| formula | system | functional | remark | surface deformation energy [eV] | interaction energy between the deformed adsorbate and the deformed surface [eV] | change in nonlocal dispersion energy on adsorption [eV] | ZPE change on adsorption [eV] | highest harmonic wavenumber of the adsorbate [cm⁻¹] |
|---|---|---|---|---|---|---|---|---|
| atomic N adsorbed on amorphous SiO2 with 4.1 F per nm² | 0.69 adsorbates per nm² | r2SCAN+rVV10 | distant slab atoms move, so it may depend on the cell's size; one small patch, and a learned potential made the glass; the surface is metastable, as it has a lower form; a bond of the surface opens | 3.76 | -4.53 | -0.09 | 0.10 | 1137 |